DFT results

[GFN1-xTB (tight binding)] ZrSe2 (P-3m1), -2% [1-100] uniaxial strain (remark: doubtful: it relaxed to a cell whose proportions differ from the given one's by over 8%): elastic strain energy = 2.215 meV per atom, stress along the uniaxial loading direction (positive for tension) = -1.454 GPa
[PET-OMat-S (machine-learned potential)] K5AgS3 (P-62m), (0001) biaxial strain, ε = +1.5%: elastic strain energy = 2.466 meV per atom, average in-plane stress (tensile positive) = 0.751 GPa
[GGA-PBEsol] cubic perovskite CsPbF3, (001) biaxial strain, ε = +0.75%: elastic strain energy = 0.434 meV per atom, average in-plane stress (tensile positive) = 0.756 GPa
[DFT-LDA] orthorhombic GeS (Pnma), +1% biaxial strain in the (100) plane: elastic strain energy = 1.403 meV per atom, average in-plane stress (tensile positive) = 1.175 GPa
[MACE-MPA-0+D3(BJ) (machine-learned potential)] Cd2Zn3S3Se2 (R3m), +3% uniaxial strain along [0001], other dimensions held: elastic strain energy = 7.320 meV per atom, stress along the uniaxial loading direction (positive for tension) = 3.337 GPa
[PET-OMAD-S (machine-learned potential)] hexagonal Ta5Si3 (P63/mcm), -2% biaxial strain in the (0001) plane: elastic strain energy = 18.48 meV per atom, average in-plane stress (tensile positive) = -9.726 GPa
[PBE+D3(BJ)] HfS3 (P2_1/m), -1% [001] uniaxial strain: elastic strain energy = 0.399 meV per atom, stress along the uniaxial loading direction (positive for tension) = -0.552 GPa
[GGA-PBEsol] Mg2GaVP4 (I-4), +2% biaxial (100) strain at constant perpendicular cell length: elastic strain energy = 7.437 meV per atom, average in-plane stress (tensile positive) = 2.637 GPa